Computed values

Within PBE, a two-dimensional crystal of ZrAsBr (+4% in-plane biaxial strain) (remark: doubtful) is found to have an ionisation energy of 6.39 eV.